According to HSE, Cl on O's site in K2Zn(H2P2O7)2·2H2O (P-1) (site 2i at 0.05 0.21 0.77) has a transition level ε(+/−) measured from the VBM of 4.32 eV and a transition level ε(+/−) measured down from the CBM of 2.82 eV.

At the HSE level, a zinc antisite on the silver site in AgZnGaS3 (Cm) shows a transition level ε(+/0) measured from the VBM of 1.90 eV and a transition level ε(+/0) measured down from the CBM of 0.03 eV.

At the HSE level, chromium at the gallium position in Rh2O3(II)-type gallium sesquioxide shows a transition level ε(3+/2+) measured from the VBM of 0.11 eV, a transition level ε(3+/2+) measured down from the CBM of 4.19 eV, a transition level ε(2+/+) measured from the VBM of 0.69 eV, a transition level ε(2+/+) measured down from the CBM of 3.61 eV, a transition level ε(+/0) measured from the VBM of 1.46 eV and a transition level ε(+/0) measured down from the CBM of 2.84 eV.

At the HSE level, dysprosium at the mercury position in HgCdO2 (C2/m) (remark: The perfect crystal gains by a distortion that a defect or a carrier set off in the larger supercell, so it is probably unstable at 0 K, and these numbers are for the undistorted form; 4f levels left out) shows a transition level ε(+/0) measured from the VBM of 1.91 eV and a transition level ε(+/0) measured down from the CBM of 0.07 eV.

At the DD-RSH-CAM level, hydrogen at an interstitial site in Ge2ON2 (Cmc2_1) shows a transition level ε(+/−) measured from the VBM of 4.73 eV and a transition level ε(+/−) measured down from the CBM of 0.99 eV.

According to HSE, sulfur at the oxygen position in kappa-aluminum(III) oxide (4a position with (x, y, z) = (0.02, 0.82, 0.13)) (remark: further charges may be stable) has a transition level ε(4+/2+) measured from the VBM of 1.02 eV, a transition level ε(4+/2+) measured down from the CBM of 5.98 eV, a transition level ε(2+/0) measured from the VBM of 1.61 eV and a transition level ε(2+/0) measured down from the CBM of 5.39 eV.

According to HSE, an oxygen self-interstitial in dicalcium stannate (Pbam) has a transition level ε(2+/+) measured from the VBM of 0.63 eV, a transition level ε(2+/+) measured down from the CBM of 3.90 eV, a transition level ε(+/0) measured from the VBM of 1.01 eV, a transition level ε(+/0) measured down from the CBM of 3.53 eV, a transition level ε(0/2−) measured from the VBM of 2.98 eV and a transition level ε(0/2−) measured down from the CBM of 1.55 eV.

According to HSE, Cl on O's site in CaBi2O4 (C2/m) (site 4i at 0.37 0 0.04) (remark: further charges may be stable) has a transition level ε(+/−) measured from the VBM of 2.85 eV and a transition level ε(+/−) measured down from the CBM of 0.06 eV.